Simulation summary

Compound & Case & Functional & Average effective coordination number of La & d_mean(La), bond length [angstrom] & Average effective coordination number of Hf & d_mean(Hf), bond length [angstrom] & Average effective coordination number of Zr & d_mean(Zr), bond length [angstrom] \\
\hline
polar orthorhombic (Pca21) Hf0.5Zr0.5O2 with La on 6.25% of the cation sites, Ga on 6.25% of the cation sites and compensating vacancies on 3.12% of the O sites & stress-free, one quasi-random Hf14Zr14La2Ga2O62 cell & r²SCAN+rVV10 & 6.7 & 2.418 & 6.6 & 2.124 & 6.6 & 2.142 \\